Calculated properties

Cu<sub>2</sub>PS<sub>4</sub> (space group I-42m), (101) facet, film thickness 13.8 Å by PBEsol => γ<sub>surf</sub> 0.31 J/m2
ZrTiSe2Te2 (space group P3m1) by LDA => average DOS within approximately ±0.4 eV of the Fermi level 0.412 states/eV per atom
Ba3WO6 (space group P21/c), N substituting for O (site 1 of 3), 8.33% N by TASK => cell spin magnetic moment 0.999 Bohr magnetons, maximum spin magnetic moment on a single atom 0.624 Bohr magnetons
Nb-W-Mo compound NbWMo<sub>2</sub> (space group F-43m) by MACE-MPA-0 (machine-learned potential) (remark: without LO-TO splitting) => top zone-centre optical mode 238 cm⁻¹
La-Ag-Zn compound LaAgZn<sub>2</sub> (space group Pnma), (100) facet, film thickness 10.5 Å by HSE06 (remark: doubtful: it includes the strain energy of another functional's geometry) => γ<sub>surf</sub> 1.01 J/m2
Hf2Rh2Au (space group P4/mbm), (101) surface, 10.3 Å film by r2SCAN => mean nearest-neighbour (NN) spacing 2.618 Å, separation of the film's two opposite outermost atomic planes 9.445 Å, minimum interatomic distance 2.457 Å
Ta-W compound Ta<sub>5</sub>W<sub>3</sub> (space group P4/mmm) by r2SCAN => a-axis length 3.243 Å, lattice constant c 13.02 Å, calculated density 17.67 g cm⁻³, mean nearest-neighbour (NN) spacing 2.780 Å, minimum interatomic distance 2.770 Å
lithium strontium copper fluoride (LiSrCuF<sub>6</sub>) (space group P312), neutral V<sub>F</sub> center, 27-atom cell, chemical potentials of the pure elements by HSE06 => energy of formation 1.59 eV
ordered CdSe<sub>0.125</sub>Te<sub>0.875</sub> (space group R3m) by PET-OMat-S (machine-learned potential) => bulk modulus B<sub>0</sub> 35 GPa
La-Pt-Al compound LaPt<sub>4</sub>Al<sub>3</sub> (space group R-3m), Sn<sub>Al</sub> center (8-fold site), substituted fraction x = 1/21 by optB88-vdW => average DOS within approximately ±0.4 eV of the Fermi level 0.303 states/eV per atom
Pt-Pd compound Pt<sub>3</sub>Pd (space group P6<sub>3</sub>/mmc), (10-10) facet, film thickness 9.4 Å by r2SCAN => electron work function 5.44 eV
Sc3PdAg2 (space group P4/mmm) by HSE06 (remark: doubtful: it includes the strain energy of another functional's geometry) => E<sub>f</sub> -0.54 eV per atom
LaAuO (space group R-3m), (11-20) surface, 10.1 Å film by HSE06 => electron affinity (EA) 2.63 eV
cobalt lead silicide (Co<sub>11</sub>Pb<sub>3</sub>Si<sub>2</sub>) (space group P4/mmm) by r2SCAN (remark: doubtful) => volume 13.1 Å3/atom
BaAg2SiSe2Te2 (space group Fmm2), (110) surface, 10.9 Å film by HSE06 => mean nearest-neighbour (NN) spacing 2.585 Å, separation of the film's two opposite outermost atomic planes 10.69 Å, minimum interatomic distance 2.264 Å
ordered ReS1.5Se0.5 (space group P-1, No. 2) by LDA => electron effective mass m* 0.62 m_0